DFT results

[r²SCAN] lanthanum silver oxysulfide [No. 129], (100) face, 12.3 Å film: E_vac − E_CBM = 2.64 eV
[RPBE+D3] CdZnCl4 [C2/m], sheet, 2 layers: E_vac − E_CBM = 3.64 eV
[PBE] Hf3TeSe2S3, freestanding sheet: E_vac − E_CBM = 5.00 eV
[WC] BaAg2SnS4 [No. 23], (010) face, 3.6 Å film: E_vac − E_CBM = 3.86 eV
[PBE] 2H-silicon carbide [No. 186], (10-10) face, 8.0 Å film, hydrogen-capped: E_vac − E_CBM = 1.99 eV
[PBEsol] InAlS3 [No. 161], (11-20) face, 9.5 Å film: E_vac − E_CBM = 4.88 eV
[HSE06@PBE] PbCdBr4 [No. 10], freestanding sheet, 1 layer: E_vac − E_CBM = 3.52 eV
[PBEsol] 3R-copper gallium oxide, (11-20) face, 5.9 Å film: E_vac − E_CBM = 4.14 eV
[SCAN] In2AlGaSe2Te2, freestanding sheet: E_vac − E_CBM = 4.55 eV
[HSE06] carbon, Ge_C in a sheet, 1 in 32 (remark: doubtful): E_vac − E_CBM = 4.14 eV
[RPBE] ordered Cd0.2Zn0.8S [No. 160], (11-20) face, 7.7 Å film: E_vac − E_CBM = 3.55 eV
[HSEsol] InGaAs2 [Pmn21], (100) surface, 8.3 Å film: E_vac − E_CBM = 3.74 eV
[PBE] Ba2YTaO6 [Fm-3m], (110) surface, 11.9 Å film: E_vac − E_CBM = 2.85 eV
[PBEsol] SnSi3CGe3 [No. 8], (010) face, 3.8 Å film: E_vac − E_CBM = 4.30 eV
[PBE] M'-yttrium tantalate, (010) face, 5.4 Å film: E_vac − E_CBM = 2.85 eV
[HSE06] Ge2Sb2Te5 [Cm], (010) surface, 12.0 Å film: E_vac − E_CBM = 3.97 eV
[PBEsol] KAg2SbTe4 [No. 121], (100) face, 7.3 Å film: E_vac − E_CBM = 3.81 eV
[PBE+D3(BJ)] ordered InTe0.5Se0.5 [No. 160], freestanding sheet, 3 layers (remark: doubtful): E_vac − E_CBM = 4.27 eV
[PBEsol] rock-salt yttrium nitride, (110) face, 10.4 Å film: E_vac − E_CBM = 2.42 eV
[HSE06@PBE] PbSnS2 [No. 38], (010) face, 6.1 Å film: E_vac − E_CBM = 3.79 eV
[PBE+D3(BJ)] BiSbSTe2 [No. 160], freestanding sheet, 2 layers (remark: doubtful): E_vac − E_CBM = 4.32 eV
[LDA] tetragonal cesium perrhenate [No. 141], (001) face, 11.0 Å film: E_vac − E_CBM = 3.54 eV
[PBE] molybdenum disulphide, freestanding sheet: E_vac − E_CBM = 4.08 eV
[HSE06@PBE] MgBe2As2 [No. 164], (11-20) face, 3.8 Å film: E_vac − E_CBM = 3.20 eV
[LDA] tetragonal LaVO4 [I41/amd], (110) surface, 7.9 Å film: E_vac − E_CBM = 4.54 eV
[HSE06@PBE] WSSe [No. 160], freestanding sheet, 1 layer (remark: doubtful): E_vac − E_CBM = 3.64 eV
[PBE] Zr2Co2PSb [No. 160], (11-20) face, 4.2 Å film: E_vac − E_CBM = 3.43 eV
[PBE] magnesium sulfide, film, in (001) orientation,, about 10 Å thick, with Sn for the outermost Mg: E_vac − E_CBM = 3.57 eV
[PBE] Si2CGe [R3m], (11-20) surface, 3.4 Å film: E_vac − E_CBM = 4.21 eV
[HSE06@PBE] ZnI2O6 [P3], sheet, 1 layer (remark: doubtful): E_vac − E_CBM = 1.36 eV
[PBEsol] ordered Sn0.5Si0.5O2 [No. 14], (010) face, 6.8 Å film: E_vac − E_CBM = 5.90 eV
[PBE] gallium antimonide, (110) face, 8.8 Å film: E_vac − E_CBM = 4.02 eV [expt.: electron affinity = 4.06 eV (single crystal, (110) face, photoelectric threshold minus gap)]